Computed values

formula; space group; case; theory; remark; isotropic hyperfine parameter a for ¹⁷O [MHz]; anisotropic part b of the ¹⁷O hyperfine interaction (A∥ = a_iso + 2b) [MHz]
monoclinic HfO2; P21/c; Ag on Hf's site, charge 0, spin 1/2, about C1 symmetry, nucleus: O with 1 Ag at 1.97 Å and 2 Hf at 2.09 to 2.12 Å, 2.76 Å from the atom with the most spin; r2SCAN on HSE06 geometries; in a test radical the isotropic part was over 25% off the all-electron value; -7.54; -4.43
alpha-Al2O3; R-3c; F on O's site next to Ge on Al's site, charge +1, spin 1/2, about C1 symmetry, nucleus: O with 3 Al at 1.85 to 1.99 Å and 1 Ge at 1.89 Å, 1.89 Å from the atom with the most spin; r2SCAN on HSE06 geometries; "this charge is never the stable one; in a test radical the isotropic part was over 25% off the all-electron value"; -97.6; -19.2